| Formula | Symmetry | System | Method | Result |
|---|---|---|---|---|
| W₂Se₃S | Cm | (001) biaxial strain, ε∥ = +2.4%, ε⊥ = 0 | GFN1-xTB (tight binding) | energy relative to the unstrained structure 13.60 meV atom⁻¹; average of the two in-plane principal stresses (tension taken as positive) 4.743 GPa |
| SiGe | Pmma | ε_biax = +1% in the (001) plane | PET-OMat-S (machine-learned potential) | energy relative to the unstrained structure 1.871 meV atom⁻¹; average of the two in-plane principal stresses (tension taken as positive) 1.359 GPa |
| CdZnTe₂ | P3m1 | uniaxial strain ∥ [112̄0]: -1% | bond-order (force field) | energy relative to the unstrained structure 0.268 meV atom⁻¹; σ_uniaxial (tensile > 0) -0.332 GPa |
| Li₃Ag₃Sn₂ | Pmm2 | ε_biax = -2% in the (001) plane | PET-OMAD-S (machine-learned potential) | energy relative to the unstrained structure 5.718 meV atom⁻¹; average of the two in-plane principal stresses (tension taken as positive) -2.567 GPa |
| MgLa₂WO₆ | R3̄ | ε_biax = +1.2% in the (112̄0) plane | PET-OMat-S (machine-learned potential) | energy relative to the unstrained structure -1.873 meV atom⁻¹; average of the two in-plane principal stresses (tension taken as positive) 0.175 GPa |
| InGa₃Te₄ | P3m1 | uniaxial strain ∥ [11̄00]: +1.5% | PET-OMat-S+D3(BJ) (machine-learned potential) | energy relative to the unstrained structure 1.201 meV atom⁻¹; σ_uniaxial (tensile > 0) 0.823 GPa |
| half-Heusler LuNiBi | F-43m | -1.5% biaxial strain in the (001) plane | MACE-MPA-0+D3(BJ) (machine-learned potential) | energy relative to the unstrained structure 6.258 meV atom⁻¹; average of the two in-plane principal stresses (tension taken as positive) -3.266 GPa |
| Zn₇Se₂Te₅ | R3m | (0001) biaxial strain, ε∥ = -2.4%, ε⊥ = 0 | PET-OMat-S (machine-learned potential) | energy relative to the unstrained structure 11.70 meV atom⁻¹; average of the two in-plane principal stresses (tension taken as positive) -2.965 GPa |
| In4Te2SeS | - | sheet, -0.75% uniaxial strain along a shortest lattice vector | MACE-MPA-0 (machine-learned potential) | energy relative to the unstrained structure 0.254 meV atom⁻¹; uniaxial stress (tension positive) -0.287 N/m |
| dilead trioxide (Pb₂O₃) | P2₁/c | uniaxial strain ∥ [100]: +1.2% | PET-MAD-S 1.6 (machine-learned potential) | energy relative to the unstrained structure 0.792 meV atom⁻¹; σ_uniaxial (tensile > 0) 1.353 GPa |
| KTi₂CP | P4mm | ε_biax = -0.75% in the (110) plane | GGA-PBEsol | energy relative to the unstrained structure 0.887 meV atom⁻¹; average of the two in-plane principal stresses (tension taken as positive) -0.889 GPa |
| TiWRuAl2 | I4mm | +2% uniaxial strain along [100] | MACE-MPA-0 (machine-learned potential) | energy relative to the unstrained structure 3.454 meV atom⁻¹; σ_uniaxial (tensile > 0) 3.681 GPa |